Computed values

compound	symmetry	system	functional	result
AlB2	P6/mmm	Co substituting for Al, 1 in 18	PBEsol	spin polarization near the Fermi level -11.50 %; max. atomic spin moment ms 1.286 μB
Ag2Cu3	-	(101) film, about 8 Å thick, with Ir for the outermost Ag	HSE06	work function 4.79 eV